cuprite Cu2O, Co interstitial defect | r²SCAN | dNN(Co–O) at q = +1 1.86 Å
α-SnO (P4/nmm), interstitial Co | DD-RSH-CAM | dNN(Co–O) at q = +2 1.97 Å | dNN(Co–O) at q = +1 2.33 Å
wurtzite ZnO (#186), Co interstitial defect | DD-RSH-CAM (remark: this charge state isn't settled) | dNN(Co–O) at q = +3 1.76 Å | dNN(Co–O) at q = +2 2.02 Å
tetragonal PbTiO3, Co replacing Pb | r²SCAN (remark: this charge state isn't settled) | dNN(Co–O) at q = 0 2.00 Å | Co off-site displacement, q = 0 0.92 Å | dNN(Co–O) at q = -1 1.95 Å | Co off-site displacement, q = -1 1.53 Å